Simulation summary

Compound, Symmetry, System, Method, Remark, Highest Γ-point phonon frequency [cm^-1]
BaPb3S4, Cmmm, +0.8% uniaxial strain along [010], DFT (PBEsol), without LO-TO splitting, 247
Cs2SrF4, I4/mmm, at 2 GPa, r2SCAN meta-GGA, without LO-TO splitting, 414
Ba2RuInO6, Fm-3m, +0.5% biaxial strain in the (111) plane, r2SCAN meta-GGA, not the ground state; without LO-TO splitting, 754
Al2SnSe, I-42d, -, DFT-LDA, without LO-TO splitting, 349
Fr2SnCl4, I4/mmm, on the lattice of Fr2GeCl4, r2SCAN meta-GGA, without LO-TO splitting, 190
WHfS4, P-6m2, -, HSE06+D3(BJ), without LO-TO splitting, 433
HfTiN2O, I4mm, -, DFT (PBEsol), without LO-TO splitting, 803
Pb2SnSTe2, P3m1, at 6 GPa, DFT (PBEsol), without LO-TO splitting, 200
YAuIn, P-62m, on the lattice of YPdIn, DFT (PBEsol), without LO-TO splitting, 190
Hf2RhZn, P4/mmm, -, DFT (PBEsol), without LO-TO splitting, 166
rock-salt CrC, -, -, r2SCAN meta-GGA, doubtful; without LO-TO splitting, 435
Rb2CaCl2I2, I4/mmm, at 1.5 GPa, DFT (PBEsol), without LO-TO splitting, 321